Computed values

argutite (GeO2), complex of silicon at the germanium position and a germanium vacancy defect (Si_Ge–Vac_Ge), charge-state-specific ground-state geometry
functional: r2SCAN
remark: the supercell may bias an open shell's anisotropy; not checked against measurements
linear strain dependence of the formation energy under in-plane biaxial tension on (001), defect charge -2, Fermi level pinned at the valence band edge: -101 meV/%
lowest slope of formation energy vs. tensile strain among defect orientations, uniaxial stress along [100], charge -2, Fermi level at the valence band maximum: -38 meV/%
maximum strain derivative of the defect formation energy over orientations, uniaxial tension along [100], charge state -2, Fermi level at the VBM: -16 meV/%

monoclinic HfO2 (P21/c), Pd on Hf's site, in its lowest form at each charge
functional: HSE06
remark: the supercell may bias an open shell's anisotropy; not checked against measurements
linear strain dependence of the formation energy under in-plane biaxial tension on (001), defect charge -1, Fermi level pinned at the valence band edge: -48 meV/%
strain coefficient of the formation energy for uniaxial stress along [100], tension positive, charge state q = -1, EF = VBM: -66 meV/%

α-Al2O3 (R-3c), C on O's site next to a vacancy of O, in its lowest form at each charge
functional: HSE06
remark: the supercell may bias an open shell's anisotropy; not checked against measurements
linear strain dependence of the formation energy under in-plane biaxial tension on (001), defect charge +1, Fermi level pinned at the valence band edge: -173 meV/%
lowest slope of formation energy vs. tensile strain among defect orientations, uniaxial stress along [100], charge +1, Fermi level at the valence band maximum: -96 meV/%
maximum strain derivative of the defect formation energy over orientations, uniaxial tension along [100], charge state +1, Fermi level at the VBM: -30 meV/%

beta-Ga2O3 (C2/m), Li on Ga's site next to Li on Ga's site, in its lowest form at each charge
functional: r2SCAN
remark: the supercell may bias an open shell's anisotropy; not checked against measurements
linear strain dependence of the formation energy under in-plane biaxial tension on (001), defect charge -1, Fermi level pinned at the valence band edge: -216 meV/%
strain coefficient of the formation energy for uniaxial stress along [100], tension positive, charge state q = -1, EF = VBM: -152 meV/%

beta-Si3N4, iridium at the silicon position (Ir_Si), charge-state-specific ground-state geometry
functional: r2SCAN
remark: the spin is unsure; the supercell may bias an open shell's anisotropy; not checked against measurements
linear strain dependence of the formation energy under in-plane biaxial tension on (001), defect charge -1, Fermi level pinned at the valence band edge: -177 meV/%
lowest slope of formation energy vs. tensile strain among defect orientations, uniaxial stress along [100], charge -1, Fermi level at the valence band maximum: -192 meV/%
maximum strain derivative of the defect formation energy over orientations, uniaxial tension along [100], charge state -1, Fermi level at the VBM: 27 meV/%

alpha-quartz SiO2, gallium at the silicon position (Ga_Si), charge-state-specific ground-state geometry
functional: DD-r2SCAN
remark: the supercell may bias an open shell's anisotropy; not checked against measurements
slope of the defect formation energy versus biaxial strain in the (001) plane (tensile positive) for charge state 0: -48 meV/%
rate of change of the formation energy with uniaxial-stress tensile strain along [100], q = 0, lowest value over orientations: -32 meV/%
strain derivative of the defect formation energy for uniaxial stress along [100] (tensile strain positive), charge state 0, maximum over defect orientations: 1 meV/%

Cu2O (Pn-3m), hydrogen interstitial defect (H_i), charge-state-specific ground-state geometry
functional: HSEsol
remark: the supercell may bias an open shell's anisotropy; not checked against measurements
minimum dE_f/dε over defect orientations for biaxial tensile strain in the (001) plane, charge state 0: -21 meV/%
maximum dE_f/dε over defect orientations for biaxial tensile strain in the (001) plane, charge state 0: 29 meV/%
rate of change of the formation energy with uniaxial-stress tensile strain along [110], q = 0, lowest value over orientations: -6 meV/%
strain derivative of the defect formation energy for uniaxial stress along [110] (tensile strain positive), charge state 0, maximum over defect orientations: 9 meV/%

A-La2O3, scandium at the lanthanum position (Sc_La), charge-state-specific ground-state geometry
functional: DD-r2SCAN
remark: the supercell may bias an open shell's anisotropy; not checked against measurements
linear strain dependence of the formation energy under in-plane biaxial tension on (001), defect charge +1, Fermi level pinned at the valence band edge: 95 meV/%
lowest slope of formation energy vs. tensile strain among defect orientations, uniaxial stress along [100], charge +1, Fermi level at the valence band maximum: 13 meV/%
maximum strain derivative of the defect formation energy over orientations, uniaxial tension along [100], charge state +1, Fermi level at the VBM: 21 meV/%

InGaZnO4 (P2/m), W on In's site next to a vacancy of Zn, with its cations ordered, in its lowest form at each charge
functional: HSE06
remark: the supercell may bias an open shell's anisotropy; not checked against measurements
linear strain dependence of the formation energy under in-plane biaxial tension on (001), defect charge +2, Fermi level pinned at the valence band edge: 208 meV/%
strain coefficient of the formation energy for uniaxial stress along [100], tension positive, charge state q = +2, EF = VBM: 5 meV/%

monoclinic ZrO2, sulfur at the oxygen position (S_O), charge-state-specific ground-state geometry
functional: DD-r2SCAN
remark: the supercell may bias an open shell's anisotropy; not checked against measurements
linear strain dependence of the formation energy under in-plane biaxial tension on (001), defect charge -1, Fermi level pinned at the valence band edge: -315 meV/%
strain coefficient of the formation energy for uniaxial stress along [100], tension positive, charge state q = -1, EF = VBM: -51 meV/%

c-In2O3, indium vacancy defect (Vac_In), charge-state-specific ground-state geometry
functional: HSE06
remark: not checked against measurements
linear strain dependence of the formation energy under in-plane biaxial tension on (001), defect charge -3, Fermi level pinned at the valence band edge: -108 meV/%
lowest slope of formation energy vs. tensile strain among defect orientations, uniaxial stress along [110], charge -3, Fermi level at the valence band maximum: -63 meV/%
maximum strain derivative of the defect formation energy over orientations, uniaxial tension along [110], charge state -3, Fermi level at the VBM: -10 meV/%

MgO, complex of boron at the magnesium position and an oxygen vacancy defect (B_Mg–Vac_O), charge-state-specific ground-state geometry
functional: DD-r2SCAN
remark: the supercell may bias an open shell's anisotropy; not checked against measurements
min. slope of formation energy vs. (001) biaxial tensile strain across orientational variants of the defect, q = +2, EF = VBM: -116 meV/%
maximum dE_f/dε over defect orientations for biaxial tensile strain in the (001) plane, q = +2, EF at the VBM: -66 meV/%
lowest slope of formation energy vs. tensile strain among defect orientations, uniaxial stress along [110], charge +2, Fermi level at the valence band maximum: -77 meV/%
maximum strain derivative of the defect formation energy over orientations, uniaxial tension along [110], charge state +2, Fermi level at the VBM: -9 meV/%

ordered Hf0.5Zr0.5O2 (Pc), tungsten at the hafnium position (W_Hf), chemically ordered alloy, most stable configuration at every charge state
functional: r2SCAN
remark: the supercell may bias an open shell's anisotropy; not checked against measurements
linear strain dependence of the formation energy under in-plane biaxial tension on (001), defect charge +1, Fermi level pinned at the valence band edge: 71 meV/%
strain coefficient of the formation energy for uniaxial stress along [100], tension positive, charge state q = +1, EF = VBM: -1 meV/%

Si2N2O (Cmc2_1), complex of antisite oxygen on the nitrogen sublattice and a silicon vacancy defect (O_N–Vac_Si), charge-state-specific ground-state geometry
functional: HSE06
remark: the supercell may bias an open shell's anisotropy; not checked against measurements
slope of the defect formation energy versus biaxial strain in the (001) plane (tensile positive) for charge state 0: 73 meV/%
∂E_form/∂ε for [100] uniaxial loading with free lateral relaxation, tensile strain positive, charge 0: 41 meV/%

cubic Y2O3 (Ia-3), complex of silicon at the yttrium position and an oxygen vacancy defect (Si_Y–Vac_O), charge-state-specific ground-state geometry
functional: r2SCAN
remark: the supercell may bias an open shell's anisotropy; not checked against measurements
min. slope of formation energy vs. (001) biaxial tensile strain across orientational variants of the defect, q = +2, EF = VBM: 97 meV/%
maximum dE_f/dε over defect orientations for biaxial tensile strain in the (001) plane, q = +2, EF at the VBM: 138 meV/%
lowest slope of formation energy vs. tensile strain among defect orientations, uniaxial stress along [110], charge +2, Fermi level at the valence band maximum: 18 meV/%
maximum strain derivative of the defect formation energy over orientations, uniaxial tension along [110], charge state +2, Fermi level at the VBM: 79 meV/%

cubic Sc2O3 (Ia-3), nitrogen at the oxygen position (N_O), charge-state-specific ground-state geometry
functional: r2SCAN
remark: the supercell may bias an open shell's anisotropy; not checked against measurements
min. slope of formation energy vs. (001) biaxial tensile strain across orientational variants of the defect, q = +2, EF = VBM: -135 meV/%
maximum dE_f/dε over defect orientations for biaxial tensile strain in the (001) plane, q = +2, EF at the VBM: 50 meV/%
lowest slope of formation energy vs. tensile strain among defect orientations, uniaxial stress along [110], charge +2, Fermi level at the valence band maximum: -64 meV/%
maximum strain derivative of the defect formation energy over orientations, uniaxial tension along [110], charge state +2, Fermi level at the VBM: 55 meV/%